DFT results

one hydrogen atom per cell adsorbed on Os2Al3-type Ru2Al3(110), cell cross-section parallel to the surface: 155 Å² | r2SCAN meta-GGA | average Al-H bonding distance, added atoms to substrate atoms: 1.93 angstrom | average Ru-H bonding distance, added atoms to substrate atoms: 1.84 angstrom